Calculated properties

Calculations on the complex formed by Mg at the Hf position and H at an interstitial site (Mg_{Hf}–H_{i}) in monoclinic HfO2 [P2_1/c, no. 14] (total magnetization (μB): 1 for q = 0, 0 for q = -1) with HISS (remark: one charge is never the lowest (negative U); such barriers missed their lab check, and real ones can be far lower) yield a classical electron capture barrier at charge 0 from the configuration coordinate diagram of 2.13 eV.